First-principles data

otherwise hydrogen-covered silicon (110) surface, reaction GeH3* + H* → GeH2* + H2(g) (elimination from an adsorbed fragment; the group's H leaves with the other site's H) at two bonded surface atoms (Si-GeH3 and Si-H), surface supercell of 1.25 nm² by HSE06-D3(BJ)//r2SCAN+rVV10 (remark: not checked against measurements; may be too high, as the path was followed without spin; the path's product lies well above the lowest) → E$_b$,rev referenced to the adsorbed products 0.07 eV